Within r²SCAN+rVV10, a (01-120)-oriented surface of Cd5SeS4 (space group R3m) (Cd5SeS4-terminated, with Cd5SeS4 beneath, from the bulk band edges) is found to have an electron affinity χ of 4.83 eV.
The (01-12) surface of LaAlH6 (space group R-3m) (ending in H over 2 H, from the bulk band edges) was studied in r2SCAN, where its electron affinity χ equals 2.82 eV.
The (11-20) surface of Sr2BiIrO6 (space group R-3) (ending in O over O and O, from the bulk band edges) was studied in r2SCAN, where its electron affinity χ equals 4.34 eV.
A (100)-oriented surface of zircon-type HfSiO4 (O-terminated, with HfSiO2 beneath, from the bulk band edges) was studied in HSE06, where its electron affinity χ equals 1.86 eV.
Within r²SCAN+rVV10, a (011)-oriented surface of C8H12Cu2O8P2 (space group P2_1/c) (terminated by half a layer of H, with 3 H beneath, from the bulk band edges) is found to have an electron affinity χ of 4.70 eV.
Within HSE06, a (001)-oriented surface of Ge7Si25 (space group P1) (GeSi3-terminated, with GeSi3 and 4 Si beneath, from the bulk band edges) is found to have an electron affinity χ of 4.25 eV.
Within HSE06, a (10-1)-oriented surface of Sr2NbN3 (space group C2/c) (SrNb-terminated, with N beneath, from the bulk band edges) is found to have an electron affinity χ of -0.08 eV.
Within r²SCAN+U, a (0001)-oriented surface of ScTiO3 (space group R-3) (Sc-terminated, with 3 O beneath, from the bulk band edges) is found to have an electron affinity χ of 4.17 eV.
The (10-14) surface of Ba6SnNb4O18 (space group R-3m) (ending in BaO over Ba, from the bulk band edges) was studied in r2SCAN, where its electron affinity χ equals 1.20 eV.
Within r²SCAN+U, a (001)-oriented surface of Ca2CoWO6 (space group P2_1/c) (terminated by 2 O, with CoW beneath, from the bulk band edges) is found to have an electron affinity χ of 3.22 eV.
A (100)-oriented surface of BaCu2Ge2O7 (space group Pnma) (O-terminated, with BaGe2, 2 O and 4 O beneath, from the bulk band edges) was studied in r2SCAN, where its electron affinity χ equals 3.43 eV.
A (11-20)-oriented surface of Tl3PO4 (space group P6_3) (Tl-terminated, with Tl beneath, from the bulk band edges) was studied in HSE06, where its electron affinity χ equals 2.03 eV.